Computed values

rev-vdW-DF2//r2SCAN+rVV10 run on bare Ru(0001) slab, reaction Ru(EtCp)2 → C14H17Ru* + H* (by C-H scission; Ru(EtCp)2 = bis(ethylcyclopentadienyl)ruthenium) at a full inhibitor layer of trichloro(propyl)silane (bound by Si(nPr)Cl3 → SiC3H7Cl* + 2 Cl*; 1.3 per nm²), less one molecule per cell,, 1.57 nm² surface unit cell (remark: not checked against measurements) finished: transition-state energy (relative to the separated reactants) = -2.00 eV, activation barrier (from the adsorbed state) = 0.38 eV, shift of the transition-state energy by the inhibitor (inhibited less uninhibited surface, each at its best site) = -0.17 eV, reaction energy (from the separated reactants to the adsorbed products) = -2.70 eV
ωB97M-V//r2SCAN+rVV10 run on a-SiO2 with a surface OH coverage of 4.1 per nm², reaction O-[C4H12NSi]* + AlMe3 → O-AlMe2* + [C4H12NSi]Me (AlMe3 = trimethylaluminium) at a full inhibitor layer of bis(dimethylamino)dimethylsilane (bound by SiMe2(NMe2)2 + H* → SiC4H12N* + C2H7N; 2.1 per nm²), 1.45 nm² surface unit cell (remark: not checked against measurements; one patch of a glass that a learned potential made; the slab has a lower form) finished: transition-state energy (relative to the separated reactants) = 0.61 eV, activation barrier (from the adsorbed state) = 1.91 eV, reaction energy (from the separated reactants to the adsorbed products) = -1.57 eV
HSE06-D3(BJ)//r2SCAN+rVV10 run on a-Al2O3 with a surface OH coverage of 7.2 per nm², reaction O-H* + WCl5 → O-WCl4* + HCl at a full inhibitor layer of bis(dimethylamino)dimethylsilane (bound by SiMe2(NMe2)2 + H* → SiC4H12N* + C2H7N; 1.8 per nm²), 1.11 nm² surface unit cell (remark: not checked against measurements; one patch of a glass that a learned potential made; the slab has a lower form; the top may be a constrained point on the way into the layer) finished: transition-state energy (relative to the separated reactants) = -0.55 eV, shift of the transition-state energy by the inhibitor (inhibited less uninhibited surface, each at its best site) = 0.99 eV
rev-vdW-DF2//r2SCAN+rVV10 run on bare Cu(111) slab, reaction [C6H6N]* + Hf(OtBu)4 → OtBu* + [C6H6N]Hf(OtBu)3 (Hf(OtBu)4 = tetrakis(tert-butoxo)hafnium) at a full inhibitor layer of aniline (bound by aniline → C6H6N* + ½ H2; 5.4 per nm²), 1.48 nm² surface unit cell (remark: not checked against measurements; a surface atom is drawn up, over an unknown barrier; an inhibitor lifts off the surface, over an unknown barrier; an unconfirmed saddle) finished: transition-state energy (relative to the separated reactants) = 1.53 eV, activation barrier (from the adsorbed state) = 2.17 eV
HSE06-D3(BJ)//r2SCAN+rVV10 run on a-HfO2 with a surface OH coverage of 6.7 per nm², reaction O-H* + HfI4 → O-HfI3* + HI at a full inhibitor layer of bis(dimethylamino)dimethylsilane (bound by SiMe2(NMe2)2 + H* → SiC4H12N* + C2H7N; 1.7 per nm²), less one molecule per cell,, 1.19 nm² surface unit cell (remark: not checked against measurements; from a constrained structure, not a true saddle; one patch of a glass that a learned potential made; the top may be a constrained point on the way into the layer) finished: transition-state energy (relative to the separated reactants) = -1.79 eV, shift of the transition-state energy by the inhibitor (inhibited less uninhibited surface, each at its best site) = 0.82 eV
optB88-vdW//r2SCAN+rVV10 run on amorphous MoO3 with 4.1 OH/nm² (model of the native oxide on Mo), reaction [C2H3O2]* + HfCl4 → Cl* + [C2H3O2]HfCl3* at a full inhibitor layer of acetic acid (bound by AcOH + OH* → C2H3O2* + H2O; 4.1 per nm²), 1.46 nm² surface unit cell (remark: not checked against measurements; a lower path may exist; a structure isn't fully relaxed; from a constrained structure, not a true saddle; one patch of a glass that a learned potential made; other bonds change too; the reference layer relaxed to a lower form) finished: transition-state energy (relative to the separated reactants) = -0.43 eV, activation barrier (from the adsorbed state) = 0.82 eV
PBE0-D3(BJ) on r2SCAN+rVV10 geometries run on amorphous HfAl2O5 network, reaction Al-O + NH3 → Al-NH2 + H-O of one molecule with one Al-O bond, at one 1.83 Å bond picked for a low transition state and for a low product, with the attacked Al bonded to 4 O, and the leaving O to 2 Al and 1 Hf at angles of 109° and 132° to the bond (remark: barely checked against measurements; a learned potential made the glass; other bonds change too; probably about 0.2 eV too low, to judge by coupled cluster on molecules; the search is unsure in glasses with a metal) finished: transition-state energy (relative to the free gas and the empty glass) = 1.11 eV
rev-vdW-DF2//r2SCAN+rVV10 run on amorphous Si3N4 with 4.3 NH2 and 4.3 NH per nm², reaction N-H* + Hf(NMe2)4 → N-Hf(NMe2)3* + HNMe2 (Hf(NMe2)4 = tetrakis(dimethylamido)hafnium) at a full inhibitor layer of pivalic acid (bound by tBuCOOH + NH2* → C5H9O2* + NH3; 3.4 per nm²), less one molecule per cell,, 1.16 nm² cell (remark: not checked against measurements; its edge-sharing tetrahedra may be unusually reactive; one patch of a glass that a learned potential made; the slab has a lower form) finished: transition-state energy (relative to the separated reactants) = 2.05 eV, activation barrier (from the adsorbed state) = 2.77 eV, shift of the transition-state energy by the inhibitor (inhibited less uninhibited surface, each at its best site) = 2.68 eV, reaction energy (from the separated reactants to the adsorbed products) = 1.69 eV, reaction energy (from the separated reactants to the separated products) = 1.28 eV
optB88-vdW//r2SCAN+rVV10 run on Cu2O(100) model of the Cu native oxide, with 5.6 bridging OH sites per nm², reaction O-H* + MoO2Br2 → O-MoO2Br* + HBr, 1.43 nm² surface unit cell (remark: r2SCAN+rVV10 missed its lab check on barriers; the path was followed in a higher electronic state) finished: transition-state energy (relative to the separated reactants) = -0.44 eV
rev-vdW-DF2//r2SCAN+rVV10 run on bare W(110) slab, reaction Ta(NMe2)5 → Ta(NMe2)4* + NMe2* (Ta(NMe2)5 = pentakis(dimethylamido)tantalum) at a full inhibitor layer of butanethiol (bound by BuSH → C4H9* + S* + ½ H2; 2.7 per nm²), 1.48 nm² surface unit cell (remark: not checked against measurements; an unconfirmed saddle; the inhibitors move aside, over an unknown barrier) finished: transition-state energy (relative to the separated reactants) = 1.24 eV, activation barrier (from the adsorbed state) = 2.06 eV, shift of the transition-state energy by the inhibitor (inhibited less uninhibited surface, each at its best site) = 3.28 eV
PBE0-D3(BJ) on r2SCAN+rVV10 geometries run on Si52N56H16 model of Si-rich a-SiN:H with 13% hydrogen content, reaction Si-N + H2 → Si-H + H-N of one molecule with one Si-N bond, at one 1.79 Å bond selected for its low-energy transition state, attacked Si coordinated to 2 N and 2 Si, leaving N to 3 Si at 112° and 115° to that bond (remark: barely checked against measurements; the glass is a bond-switching model; probably about 0.2 eV too low, to judge by coupled cluster on molecules; the attacked bond doesn't fully break) finished: transition-state energy (relative to the free gas and the empty glass) = 1.19 eV, activation barrier (from the molecule's lowest state beside the bond) = 1.07 eV
r2SCAN+rVV10 run on bare C54-TiSi2(001), reaction HfCpCl3 → HfCl3* + C5H5* (HfCpCl3 = trichloro(cyclopentadienyl)hafnium), 1.57 nm² cell (remark: this method missed its lab check on barriers; a higher saddle may lie on the way; other bonds change too; the slab has a lower form) finished: transition-state energy (relative to the separated reactants) = -2.46 eV
r2SCAN+rVV10 run on bare TiN(100) surface, reaction MoF6 → MoF6* (between the inhibitors) at a full inhibitor layer of butanethiol (bound by BuSH → C4H9S* + ½ H2; 5.6 per nm²), less one molecule per cell,, 1.78 nm² surface unit cell (remark: not checked against measurements; the inhibitors move aside, over an unknown barrier; the reference layer relaxed to a lower form; the top may be a constrained point on the way into the layer) finished: transition-state energy (relative to the separated reactants) = -0.99 eV
rev-vdW-DF2//r2SCAN+rVV10 run on amorphous TiO2 with 4.1 OH per nm², reaction O-H* + Ru(EtCp)2 → O-Ru(EtCp)* + EtCpH (Ru(EtCp)2 = bis(ethylcyclopentadienyl)ruthenium) at a full inhibitor layer of 3-hexyne (bound by hexyne + H* → C6H11*; 2.7 per nm²), less one molecule per cell,, 1.46 nm² cell (remark: not checked against measurements; an unconfirmed saddle; one patch of a glass that a learned potential made) finished: transition-state energy (relative to the separated reactants) = 1.23 eV, activation barrier (from the adsorbed state) = 2.18 eV, shift of the transition-state energy by the inhibitor (inhibited less uninhibited surface, each at its best site) = 0.77 eV
r2SCAN+rVV10 run on disordered RuO2 layer on Ru(0001), with 3.8 OH per nm² (a model of ruthenium's native oxide), reaction O-H* + Ru(tmm)(CO)3 → O-Ru(CO)3(tmm·H)* (Ru(tmm)(CO)3 = tricarbonyl(trimethylenemethane)ruthenium) at a full inhibitor layer of acetic acid (bound by AcOH + OH* → C2H3O2* + H2O; 3.8 per nm²), less one molecule per cell,, 1.57 nm² cell (remark: not checked against measurements; one patch of a glass that a learned potential made; other bonds change too; the reference layer relaxed to a lower form) finished: transition-state energy (relative to the separated reactants) = 0.49 eV, activation barrier (from the adsorbed state) = 1.32 eV, shift of the transition-state energy by the inhibitor (inhibited less uninhibited surface, each at its best site) = 0.58 eV, reaction energy (from the separated reactants to the adsorbed products) = -0.24 eV
r2SCAN+rVV10 run on amorphous SiO_x (x = 1.5) in a supercell of composition Si44O66, reaction Si-O + H2O → Si-OH + H-O of one molecule with one Si-O bond, a single typical 1.64 Å bond between the attacked Si (bound to 4 O) and the leaving O (bound to 2 Si, bond angle 124°) (remark: barely checked against measurements; the glass is a bond-switching model; probably about 0.2 eV too low, to judge by coupled cluster on molecules; the highest of 2 saddles; a higher saddle may lie on the way) finished: transition-state energy (relative to the free gas and the empty glass) = 1.44 eV, activation barrier (from the molecule's lowest state beside the bond) = 2.09 eV
rev-vdW-DF2//r2SCAN+rVV10 run on bare Mo(110), reaction Mo(NtBu)2(NMe2)2 → Mo(NtBu)2(NMe2)* + NMe2* (Mo(NtBu)2(NMe2)2 = bis(tert-butylimido)bis(dimethylamido)molybdenum) at a full inhibitor layer of butanethiol (bound by BuSH → C4H9S* + ½ H2; 5.9 per nm²), less one molecule per cell,, 1.54 nm² cell (remark: not checked against measurements; a structure isn't fully relaxed; a surface atom is drawn up, over an unknown barrier; from a constrained structure, not a true saddle; its electronic state is in doubt) finished: transition-state energy (relative to the separated reactants) = 5.74 eV, activation barrier (from the adsorbed state) = 6.42 eV, shift of the transition-state energy by the inhibitor (inhibited less uninhibited surface, each at its best site) = 9.76 eV
HSE06-D3(BJ)//r2SCAN+rVV10 run on AlN(0001) with 3/4 ML NH2 and 1/4 ML NH3 on the top-layer Al atoms, reaction MoO2Br2 → MoO2Br2* (in which the surface's N-H bond parts), 1.00 nm² surface unit cell (remark: r2SCAN+rVV10 missed its lab check on barriers; the polar slab has an unscreened field) finished: transition-state energy (relative to the separated reactants) = -0.17 eV
ωB97M-V//r2SCAN+rVV10 run on a-Ta2O5 with a surface OH coverage of 4.7 per nm², reaction O-[C5H13O2Si]* + HfCl4 → O-HfCl3* + [C5H13O2Si]Cl at a full inhibitor layer of trimethoxy(propyl)silane (bound by Si(nPr)(OMe)3 + H* → SiC5H13O2* + CH4O; 1.6 per nm²), 1.27 nm² surface unit cell (remark: not checked against measurements; one patch of a glass that a learned potential made; the slab has a lower form) finished: transition-state energy (relative to the separated reactants) = 0.25 eV, activation barrier (from the adsorbed state) = 1.74 eV, reaction energy (from the separated reactants to the adsorbed products) = -0.74 eV, reaction energy (from the separated reactants to the separated products) = 0.49 eV
PBE0-D3(BJ) on r2SCAN+rVV10 geometries run on amorphous GeO2 network, reaction Ge-O + H2O → Ge-OH + H-O of one molecule with one Ge-O bond, attack on the Ge of one GeO4 unit, at a 1.77 Å bond selected for a low-lying TS and product, leaving O shared by 2 Ge at an angle of 114° (remark: barely checked against measurements; a learned potential made the glass; probably about 0.2 eV too low, to judge by coupled cluster on molecules) finished: transition-state energy (relative to the free gas and the empty glass) = 0.16 eV, activation barrier (from the molecule's lowest state beside the bond) = 0.59 eV
r2SCAN on r2SCAN+rVV10 geometries run on hydrogenated amorphous silicon carbide (SiC:H) with 42% H (modelled as Si40C44H60), reaction Si-H + HCl → Si-Cl + H2 of one molecule with one Si-H bond, at one 1.49 Å bond picked for a low transition state and for a low product, with the attacked Si bonded to 1 H and 3 C, and the leaving H to 1 Si (remark: barely checked against measurements; the glass is a bond-switching model; probably about 0.2 eV too low, to judge by coupled cluster on molecules) finished: transition-state energy (relative to the free gas and the empty glass) = 0.99 eV, activation barrier (from the molecule's lowest state beside the bond) = 0.65 eV
rev-vdW-DF2//r2SCAN+rVV10 run on Ge(001)-(2×1):Cl surface, apart from the reacting sites, reaction SiH4(g) → SiH3* + H* (dissociative adsorption) at the two atoms of one dimer (bare Ge and bare Ge), surface cell area 2.56 nm² (remark: r2SCAN+rVV10 missed its lab check on barriers) finished: transition-state energy (relative to the separated reactants) = 0.23 eV, reverse barrier = 1.56 eV